Calculations on the neutral point defect v_Ni (site 1 of 4) in Fe₂Ni₉Zn (space group P4/mmm) (48-atom simulation cell) with PBEsol yield an average outward breathing displacement of the defect's nearest neighbours of -0.018 angstrom and a largest displacement of a host atom of 0.075 angstrom.